First-principles data

amorphous InGaZnO4 (cooled at 3 K/ps), metal with a share of the trapped electrons at an O vacancy holding one H (charge -1; with two electrons trapped on metals); LAK ΔSCF on r2SCAN geometries (remark: not checked against measurements; a learned potential made the glass; without the cell's charged background, about 0.2 eV higher per unit of positive charge; most sites may ionize in a larger cell; some sites include a lasting rearrangement of the glass; most sites are probably less stable than at charge +1); site-averaged Ga 2p CLS (14 Ga sites, site BE minus mean Ga BE in the defect-free film): -0.64 eV; Ga 2p binding energy minus its mean value in the defect-free film (minimum over 14 Ga sites): -1.01 eV; Ga 2p binding energy minus its mean over Ga atoms in the defect-free film, highest of 14 sites where the atom in question is Ga: -0.37 eV